{"formula": "Y2FePuO8", "sg": "Cmmm, no. 65", "xc": "r²SCAN+U", "closest Fe–O contact distance [Å]": 1.89, "closest Pu–O contact distance [Å]": 1.97, "closest Y–O contact distance [Å]": 2.19}
{"formula": "NbCoAl2", "sg": "P4/mmm, no. 123", "xc": "r²SCAN", "closest Co–Al contact distance [Å]": 2.45, "NN Nb–Nb separation [Å]": 2.87}
{"formula": "Ag(IO3)2", "sg": "P21, no. 4", "xc": "r²SCAN", "closest I–O contact distance [Å]": 1.80, "closest Ag–O contact distance [Å]": 2.15}
{"formula": "ZrCrSi2", "sg": "Pbam", "xc": "r²SCAN", "NN Si–Si separation [Å]": 2.36, "closest Cr–Si contact distance [Å]": 2.42, "closest Zr–Si contact distance [Å]": 2.74}
{"formula": "ZrRhZn", "sg": "P-62m, no. 189", "xc": "r²SCAN", "closest Rh–Zn contact distance [Å]": 2.57, "closest Zr–Rh contact distance [Å]": 2.77}
{"formula": "BaSrSb", "sg": "P4/nmm", "xc": "r²SCAN+rVV10", "closest Sr–Sb contact distance [Å]": 3.50, "closest Ba–Sb contact distance [Å]": 3.63}
{"formula": "Ac2O2(CO3)", "sg": "Cmcm, no. 63", "xc": "r²SCAN", "closest C–O contact distance [Å]": 1.28, "closest Ac–O contact distance [Å]": 2.51}
{"formula": "(VO)2(SeO3)2·5H2O", "sg": "C2/c", "xc": "r²SCAN+U+rVV10", "closest H–O contact distance [Å]": 0.98, "closest V–O contact distance [Å]": 1.62, "closest Se–O contact distance [Å]": 1.68}
{"formula": "NaCaCuF6", "sg": "P-31c, no. 163", "xc": "r²SCAN", "closest Cu–F contact distance [Å]": 1.89, "closest Ca–F contact distance [Å]": 2.26, "closest Na–F contact distance [Å]": 2.33}
{"formula": "RbBaPTe4", "sg": "P21/m", "xc": "r²SCAN+rVV10", "closest P–Te contact distance [Å]": 2.44, "closest Ba–Te contact distance [Å]": 3.46, "closest Rb–Te contact distance [Å]": 3.69}
{"formula": "RaZrSi3O9", "sg": "P-6c2, no. 188", "xc": "r²SCAN", "closest Si–O contact distance [Å]": 1.61, "closest Zr–O contact distance [Å]": 2.09, "closest Ra–O contact distance [Å]": 2.85}
{"formula": "SrMg2ReN4", "sg": "Pmn21, no. 31", "xc": "r²SCAN", "closest Re–N contact distance [Å]": 1.85, "closest Mg–N contact distance [Å]": 2.08, "closest Sr–N contact distance [Å]": 2.49}
{"formula": "La2Pd4ZnGa3", "sg": "P-4m2", "xc": "r²SCAN", "closest Pd–Ga contact distance [Å]": 2.50, "closest Pd–Zn contact distance [Å]": 2.55, "closest La–Pd contact distance [Å]": 3.33}
{"formula": "Y6AuP2Se3", "sg": "C2/m, no. 12", "xc": "r²SCAN", "closest Y–P contact distance [Å]": 2.79, "closest Y–Au contact distance [Å]": 2.87, "closest Y–Se contact distance [Å]": 2.87}
{"formula": "Ba4PbTi3O12", "sg": "Im-3m, no. 229", "xc": "r²SCAN", "closest Ti–O contact distance [Å]": 1.93, "closest Pb–O contact distance [Å]": 2.14, "closest Ba–O contact distance [Å]": 2.87}
{"formula": "Na3MnTi2S6", "sg": "P-1", "xc": "r²SCAN", "closest Ti–S contact distance [Å]": 2.43, "closest Mn–S contact distance [Å]": 2.54, "closest Na–S contact distance [Å]": 2.79}
{"formula": "Fr3WH7", "sg": "Fmm2", "xc": "r²SCAN", "closest W–H contact distance [Å]": 1.78, "closest Fr–H contact distance [Å]": 2.96}
{"formula": "Cu3InCr8S16", "sg": "R3m, no. 160", "xc": "r²SCAN", "closest Cu–S contact distance [Å]": 2.26, "closest Cr–S contact distance [Å]": 2.37, "closest In–S contact distance [Å]": 2.43}
{"formula": "YbHfIr2", "sg": "P4/mmm", "xc": "r²SCAN", "closest Hf–Ir contact distance [Å]": 2.77, "closest Yb–Ir contact distance [Å]": 3.01}
{"formula": "Mg6AuZn5", "sg": "P2/m, no. 10", "xc": "r²SCAN", "closest Mg–Au contact distance [Å]": 2.80, "closest Mg–Zn contact distance [Å]": 2.80}
{"formula": "La3Y3Al22", "sg": "Cm, no. 8", "xc": "r²SCAN", "NN Al–Al separation [Å]": 2.60, "closest Y–Al contact distance [Å]": 3.13, "closest La–Al contact distance [Å]": 3.19}
{"formula": "Ca4In5Sn2", "sg": "P2/m", "xc": "r²SCAN", "NN Sn–Sn separation [Å]": 2.92, "NN In–In separation [Å]": 3.05, "closest In–Sn contact distance [Å]": 3.09, "closest Ca–Sn contact distance [Å]": 3.24, "closest Ca–In contact distance [Å]": 3.32}
{"formula": "Ba7SbS5", "sg": "Cmcm, no. 63", "xc": "r²SCAN+rVV10", "closest Ba–S contact distance [Å]": 3.10, "closest Ba–Sb contact distance [Å]": 3.45}
{"formula": "C8H8K2O8Zn", "sg": "C2/c, no. 15", "xc": "r²SCAN+rVV10", "closest H–C contact distance [Å]": 1.09, "closest C–O contact distance [Å]": 1.24, "closest Zn–O contact distance [Å]": 1.96, "closest K–O contact distance [Å]": 2.65}
{"formula": "TbP5O14", "sg": "P21/c", "xc": "r²SCAN", "closest P–O contact distance [Å]": 1.46, "closest Tb–O contact distance [Å]": 2.32}
{"formula": "KCaCrBr6", "sg": "P-31c", "xc": "r²SCAN+U+rVV10", "closest Cr–Br contact distance [Å]": 2.53, "closest Ca–Br contact distance [Å]": 2.87, "closest K–Br contact distance [Å]": 3.21}
{"formula": "MnS2", "sg": "P-3m1", "xc": "r²SCAN+rVV10", "closest Mn–S contact distance [Å]": 2.33}
{"formula": "La3Cu3Sb4", "sg": "I-43d, no. 220", "xc": "r²SCAN", "closest Cu–Sb contact distance [Å]": 2.74, "closest La–Cu contact distance [Å]": 3.03}
{"formula": "La2MnPt3As4", "sg": "P-4m2, no. 115", "xc": "r²SCAN", "closest Pt–As contact distance [Å]": 2.51, "closest Mn–As contact distance [Å]": 2.59, "closest La–As contact distance [Å]": 3.31}
{"formula": "Ca2ZnMoN4", "sg": "Pmn21, no. 31", "xc": "r²SCAN", "closest Mo–N contact distance [Å]": 1.83, "closest Zn–N contact distance [Å]": 2.01, "closest Ca–N contact distance [Å]": 2.29}
{"formula": "Sr4Pd2Ga3", "sg": "C2/m", "xc": "r²SCAN", "closest Pd–Ga contact distance [Å]": 2.59, "closest Sr–Pd contact distance [Å]": 3.08}
{"formula": "Ba2RuN2", "sg": "I4/mmm, no. 139", "xc": "r²SCAN", "closest Ru–N contact distance [Å]": 1.81, "closest Ba–N contact distance [Å]": 2.92}